Computed values

- orthorhombic Sr2Cu4GeAs3 (space group C222): WC near-Fermi-level density of states (DOS, window half-width ≈ 0.4 eV) 0.311 states/eV per atom
- orthorhombic CsRbAuP (space group Ama2), (0 1 0) surface, 19.0 Å thick film: r²SCAN+D4 (remark: doubtful: the gap is so narrow that the bands may be crossed or inverted) calculated direct gap Eg,dir 0.019 eV
- Si2C3 (space group Cm), F substituting for C (site 6 of 6), 1 in 30: HSE06 calculated widest band gap in the vicinity of the Fermi level 1.027 eV, calculated E_LUMO − E_HOMO 1.027 eV, total magnetic moment per cell 1 μB, largest atomic spin magnetic moment 0.376 μB
- orthorhombic V3BC (space group Cmcm): r²SCAN calculated bandgap energy 0.0 eV
- orthorhombic Y2PtSi3 (space group Fmmm), Lu_Y defect (next to 4 Pt and 8 Si), 1-in-8 replacement: OFR2 near-Fermi-level density of states (DOS, window half-width ≈ 0.4 eV) 0.346 states/eV per atom
- HfZr2Zn3 (space group P4/mmm): r²SCAN-L near-Fermi-level density of states (DOS, window half-width ≈ 0.2 eV) 0.245 states/eV per atom
- triclinic CdHg5S6 (space group P1): HSE06+D3(BJ) calculated widest band gap in the vicinity of the Fermi level 2.066 eV, calculated E_LUMO − E_HOMO 2.066 eV
- monoclinic Ti2ZrMoTe8 (space group P2/m), 2D slab, thickness of 2 layers: r²SCAN+rVV10 (remark: not the ground state) net spin moment 0.2 μB/atom